At the AM05 level, the neutral Ge_Ru defect in cerium ruthenium germanide (CeRu2Ge2) (#139) (relative to the pure elements, supercell of 25 atoms) (remark: doubtful: it includes the strain energy of another functional's geometry) shows an E$_f$ of 1.5 eV.